Within rev-vdW-DF2, the band of the O-H stretch of weakly hydrogen-bonded OH bonded to Si (one mode per cell) at the reacting site after the step O-H* + O-Hf(NEtMe)3* → (O)2Hf(NEtMe)2* + HNEtMe (earlier: Hf(NEtMe)4 binds at O-H and loses NEtMe as HNEtMe) on amorphous SiO2 with 4.1 OH per nm² (1.5 nm² cell) (remark: not checked against measurements; one small patch, and a learned potential made the glass; the product may have lower forms) is found to have an IR intensity per cell with the field normal to the surface of 0.9 km/mol.